InGaZnO4 quenched into the amorphous state at 270 K ps⁻¹, Ga atom (with a share of the trapped electrons; neighbours O at 1.84, 1.91 and 1.95 Å; nearest metal Ga at 2.46 Å; 3.04 Å from the defect) at interstitial H (charge -1; as a hydroxyl; nearest metals Zn at 2.6 Å, In at 2.6 Å, In at 2.7 Å, Ga at 3.0 Å and In at 3.4 Å)
functional: LAK on r²SCAN geometries
remark: such values missed their lab check; a learned potential made the glass; metals trap two of the electrons, and in HSE06 such forms are almost never as stable as charge +1
quadrupole coupling C_Q of ⁷¹Ga: -31.4 MHz
field-gradient asymmetry η: 0.27

amorphous Ga2O3, Ga atom (neighbours O at 1.86, 1.88, 2.04 and 2.16 Å; H at 1.64 Å; nearest metal Ga at 3.08 Å; 1.64 Å from the defect) at an O vacancy holding two H (charge +2; as one H on metal and a hydroxyl; the missing O was bonded to 3 Ga; nearest metals Ga at 1.8 Å, Ga at 1.8 Å, Ga at 2.6 Å, Ga at 3.1 Å and Ga at 3.5 Å)
functional: r²SCAN
remark: such values missed their lab check; a learned potential made the glass
quadrupole coupling C_Q of ⁷¹Ga: 14.5 MHz
field-gradient asymmetry η: 0.84

amorphous multicomponent oxide with In, Ga and Zn cations in a mole ratio of 4:2:3, Ga atom (bonded to 5 O at 1.88 to 2.05 Å), pristine, quenched model 5
functional: r²SCAN with semicore states
remark: such values missed their lab check; a learned potential made the glass
quadrupole coupling C_Q of ⁷¹Ga: 10.8 MHz

amorphous multicomponent oxide with In, Ga and Zn cations in a mole ratio of 1:2:1, Ga atom (bonded to 4 O; 2.89 Å from the defect) at interstitial H (charge +1; as a hydroxyl; nearest metals Ga at 2.3 Å, Zn at 2.4 Å, Ga at 2.5 Å, Zn at 2.7 Å and Ga at 2.9 Å)
functional: HSE06 on r²SCAN geometries
remark: such values missed their lab check; a learned potential made the glass
quadrupole coupling C_Q of ⁷¹Ga: 32.7 MHz